First-principles data

LAK gives B2 RuV in Pm$\bar{3}$m, no. 221 (+3% uniaxial strain along [111]) a density of states within about 0.2 eV of the Fermi level of 1.583 states/eV per atom, a mean Fermi velocity of 3.030 10⁵ m/s, an energy relative to the unstrained cell of 9.078 meV/atom and a uniaxial stress, positive in tension of 7.267 GPa.

hybrid DFT (HSE06) predicts that SnSiGe2 in Pm (+1% uniaxial strain along [010]) has a density of states within about 0.2 eV of the Fermi level of 0.011 states/eV per atom, an energy relative to the unstrained cell of 0.886 meV/atom and a uniaxial stress, positive in tension of 1.132 GPa.

AM05 predicts that LaCuSi2 in R-3m has a density of states within about 0.2 eV of the Fermi level of 0.278 states/eV per atom and a mean Fermi velocity of 5.067 10⁵ m/s.

DFT (PBEsol) predicts that AuV$_8$ in I4/mmm, no. 139 (+2% biaxial strain in the (001) plane, other dimensions held) has a density of states within about 0.2 eV of the Fermi level of 1.050 states/eV per atom, an energy relative to the unstrained cell of 14.39 meV/atom and a mean in-plane stress, positive in tension of 8.208 GPa.

DFT (r2SCAN) gives Nb2MoCo in P4/mmm (+2.4% uniaxial strain along [001]) a density of states within about 0.2 eV of the Fermi level of 0.623 states/eV per atom, a mean Fermi velocity of 3.870 10⁵ m/s, a spin polarisation near the Fermi level of 49.00 %, a largest spin moment on one atom of 1.621 μB, an energy relative to the unstrained cell of 7.107 meV/atom and a uniaxial stress, positive in tension of 5.843 GPa.

DFT (PBEsol) predicts that GaNb$_2$C in R3m, no. 160 has a density of states within about 0.2 eV of the Fermi level of 0.389 states/eV per atom and a mean Fermi velocity of 4.774 10⁵ m/s.

rVV10 predicts that MnS$_2$ in R$\bar{3}$m, no. 166 (+3.6% biaxial strain in the (0001) plane) has a density of states within about 0.2 eV of the Fermi level of 0.289 states/eV per atom, a mean Fermi velocity of 1.890 10⁵ m/s, a spin polarisation near the Fermi level of -65.36 %, a largest spin moment on one atom of 2.947 μB, an energy relative to the unstrained cell of 18.13 meV/atom and a mean in-plane stress, positive in tension of 4.084 GPa. In experiments on unstrained MnS2 (pyrite, Pa-3), the ordered moment is 5 μB (for Mn).

DFT (PBEsol) predicts that W$_4$SiC$_2$P in P$\bar{6}$m2, no. 187 (on the lattice of Nb4SiC2P) has a density of states within about 0.2 eV of the Fermi level of 0.542 states/eV per atom.

DFT (PBEsol) predicts that LaAsTe in P4/nmm, no. 129 has a density of states within about 0.2 eV of the Fermi level of 0.347 states/eV per atom.

hybrid DFT (HSE06) gives InIrMn$_2$ in F$\bar{4}$3m, no. 216 (remark: not the ground state) a density of states within about 0.2 eV of the Fermi level of 0.289 states/eV per atom, a spin polarisation near the Fermi level of 15.50 %, a shear modulus (Hill average) of 37.51 GPa, a Young's modulus (Hill average) of 102.7 GPa, an elastic constant C11 of 137.2 GPa and an elastic constant C12 of 126.9 GPa.

hybrid DFT (HSE06) gives Rh$_5$Ta$_3$ in Cmmm, no. 65 a density of states within about 0.2 eV of the Fermi level of 0.457 states/eV per atom.

HISS+SOC predicts that ScLaSe$_2$ in P4/mmm, no. 123 (on the lattice of YScSe2) has a density of states within about 0.2 eV of the Fermi level of 0.476 states/eV per atom and a mean Fermi velocity of 7.673 10⁵ m/s.

DFT (PBEsol) predicts that VWN in P2/m, no. 10 has a density of states within about 0.2 eV of the Fermi level of 0.537 states/eV per atom, a shear modulus (Hill average) of 112.3 GPa, a Young's modulus (Hill average) of 301.2 GPa, a Drude plasma energy (mean over directions) of 3.091 eV, a resistivity times mean free path, ρλ (mean over directions) of 15.82 10⁻¹⁶ Ω m² and a Poisson's ratio (Hill average) of 0.340.

BEEF-vdW gives Ca$_2$Pd$_4$SiGeBi$_2$ in Amm2, no. 38 a density of states within about 0.2 eV of the Fermi level of 0.507 states/eV per atom.

mBEEF gives CuV$_2$C in R$\bar{3}$m, no. 166 a density of states within about 0.2 eV of the Fermi level of 0.783 states/eV per atom and a mean Fermi velocity of 2.784 10⁵ m/s.

DFT-LDA predicts that Y2LaCu in P4mm has a density of states within about 0.2 eV of the Fermi level of 1.419 states/eV per atom and a mean Fermi velocity of 2.783 10⁵ m/s.